When TiNbN (#129) is calculated with HSE06, the volume per atom is 12.6 Å3/atom.

When ordered Zr2Ge0.5Si0.5 (#97) is calculated with HSE06, the volume per atom is 19.6 Å3/atom.

We ran PBEsol on CaMg2Al2Se6 (#1) and found that its volume per atom is 27.6 Å3/atom.

When HfZr4Ga (P4/mmm) is calculated with r2SCAN, the volume per atom is 21.7 Å3/atom.

When ScAuO2 (R-3m) is calculated with AM05, the volume per atom is 13.7 Å3/atom.

When CaMg5Se6 (#12) (-0.5% (100) biaxial strain) is calculated with PBEsol, the volume per atom is 20.9 Å3/atom.

When Lu2SSeH2 (#164) is calculated with MACE-MPA-0+D3(BJ) (machine-learned potential), the volume per atom is 14.6 Å3/atom.

When ScNbO4 (#12) is calculated with PBEsol, the volume per atom is 13.6 Å3/atom.